{"formula": "rhombohedral AgBa2O2Cl", "sg": "R-3m, #166", "xc": "the RPA on the bulk modulus (on r²SCAN's orbitals)", "RPA bulk modulus [GPa]": 48}
{"formula": "orthorhombic Cu2CsBr3", "sg": "Cmcm, #63", "xc": "r²SCAN+rVV10", "mass density [g/cm^3]": 4.96, "decomposition energy ΔEd (compound minus competing phases) [meV per atom]": 1, "cohesive energy [eV/atom]": 3.18}
{"formula": "trigonal Pt2AgSe3", "sg": "P-3m1, #164", "xc": "HSE06", "calculated smallest direct gap [eV]": 0.88, "mass density [g/cm^3]": 9.64, "decomposition energy ΔEd (compound minus competing phases) [meV per atom]": -11}
{"formula": "cubic Co21Mn2B6", "sg": "Fm-3m, #225", "xc": "r²SCAN+DMFT at 600 K with a fixed double counting", "magnetic-ion character at the poorer band edge in DMFT, set to 0 if gapless or if a wide band determines the gap [%]": 0.00, "site-averaged persistent magnetic moment μ_Mn in DMFT [μ_B]": 3.29}
{"formula": "trigonal Zr2N2S", "sg": "P-3m1, #164", "xc": "diffusion Monte Carlo on cohesion (with LDA's fixed nodes, against r²SCAN)", "DMC correction to E_coh [eV/atom]": 0.13}
{"formula": "monoclinic Ba4MgC4N8F2", "sg": "P2_1/c, #14", "xc": "diffusion Monte Carlo on cohesion (with LDA's fixed nodes, against r²SCAN)", "DMC correction to E_coh [eV/atom]": -0.03}
{"formula": "monoclinic FeCoBi2O6", "sg": "Cm, #8", "xc": "HSE06", "maximum atomic magnetic moment μ_max [μ_B]": 3.73, "net magnetization [T]": 0.00, "energetic preference for ferromagnetism over the lowest-lying alternative ordering [meV per magnetic atom]": -123}
{"formula": "rhombohedral Pt2KS3", "sg": "R-3m, #166", "xc": "HSE06", "calculated smallest direct gap [eV]": 2.12, "calculated energy gap including spin-orbit interaction [eV]": 2.03}
{"formula": "orthorhombic Os2CeB2", "sg": "Fddd, #70", "xc": "r²SCAN", "calculated bandgap [eV]": 0.0}
{"formula": "tetragonal Fe16Sr16O47", "sg": "I4/mmm, #139", "xc": "r²SCAN+U", "E_form [eV/atom]": -2.3}
{"formula": "orthorhombic AlFeSi", "sg": "Fddd, #70", "xc": "r²SCAN", "maximum atomic magnetic moment μ_max [μ_B]": 1.42, "net magnetization [T]": 0.41, "magnitude of the spin polarisation of the Fermi-level density of states [%]": 26, "energetic preference for ferromagnetism over the lowest-lying alternative ordering [meV per magnetic atom]": 23}
{"formula": "CaB2C2", "sg": "I4/mcm", "xc": "G0W0 from r²SCAN, before the exciton", "one-shot GW bandgap before subtracting the exciton binding energy [eV]": 1.03}